DFT results

Q: What does optB88-vdW give for Y₂TaNbSi₂ [P4̄m2]?
A: The formation energy per atom is -0.61 eV per atom.

Task: estimate the SevenNet-l3i5 (machine-learned potential) result for LaAgGa2Al [Imm2].
Answer: formation energy per atom -0.51 eV per atom

Task: estimate the HSE06 result for CrAl₄ [Im3̄m].
Answer: formation energy per atom 0.14 eV per atom
Experimentally, CrAl4 (phase not stated) has a formation enthalpy of -16.4 kcal/mol (298 K).

Q: What does LDA give for ordered W₀.₂₅Mo₀.₇₅Se₂ [P6̄m2] (remark: doubtful: it includes the strain energy of another functional's geometry)?
A: The formation energy per atom is -0.69 eV per atom.

Task: estimate the r²SCAN result for CaPbCdO2Cl2 [Cm].
Answer: formation energy per atom -1.92 eV per atom

Task: estimate the AM05 result for InAsS [P2₁/m] (remark: doubtful: it includes the strain energy of another functional's geometry).
Answer: formation energy per atom -0.28 eV per atom

Task: estimate the PET-OMat-S (machine-learned potential) result for MgMnPt₄Au₂N₂ [I4/mmm] (remark: not the ground state).
Answer: formation energy per atom -0.01 eV per atom

Task: estimate the HSE06 result for ordered Hf₀.₅Zr₀.₅O₂ [P2₁/m] (remark: doubtful: it includes the strain energy of another functional's geometry).
Answer: formation energy per atom -3.68 eV per atom

Task: estimate the LDA result for LaMg₂Cu₂ [I4/mmm].
Answer: formation energy per atom -0.11 eV per atom

Q: What does PET-OMat-S (machine-learned potential) give for Y3IrZn2Al3 [P-62m]?
A: The formation energy per atom is -0.65 eV per atom.

Task: estimate the PET-OMAD-S (machine-learned potential) result for Y2CuSn [P4/mmm].
Answer: formation energy per atom -0.47 eV per atom

Task: estimate the SevenNet-0 (machine-learned potential) result for ZrGaSe [P4/nmm].
Answer: formation energy per atom -0.98 eV per atom

Q: What does HSE06 give for YCu₂Si₂ [I4/mmm]?
A: The formation energy per atom is -0.63 eV per atom.

Q: What does GAM give for LaScNi4In2 [P-6m2]?
A: The formation energy per atom is -0.25 eV per atom.

Q: What does MS2 give for CaGaH₅ [F4̄3m] (remark: doubtful: it includes the strain energy of another functional's geometry)?
A: The formation energy per atom is -0.11 eV per atom.

Q: What does r²SCAN give for Zr8AgAuIn2 [C2/m]?
A: The formation energy per atom is -0.26 eV per atom.